Calculated properties

We ran r²SCAN on interstitial carbon at an asymmetric 22° grain boundary in hexagonal close-packed ruthenium, boundary planes (10 -9 -1 7)/(5 -11 6 7) (site ranked 3 of 101 by stability with a machine-learned interatomic potential (1 = most stable), 0.84 solute atoms/nm²) (remark: not checked against measurements) and found that its solute energy relative to that at its most favourable site in bulk Ru (negative values indicate a segregation tendency) is -1.74 eV.